DFT (PBEsol) gives BaPd2As2 (C2/m) an atomic volume of 20.8 Å3/atom.
GFN1-xTB (tight binding) predicts that Nb2MoWS2Se6 (Pm, no. 6) (2 + 2 superlattice) has an atomic volume of 18.0 Å3/atom.
PET-OMat-S (machine-learned potential) gives MnFeCo2 (Immm) an atomic volume of 11.5 Å3/atom.
MACE-MPA-0 (machine-learned potential) gives Mg2AuAgZnCd (P-6m2, no. 187) (1 + 1 superlattice) an atomic volume of 18.9 Å3/atom.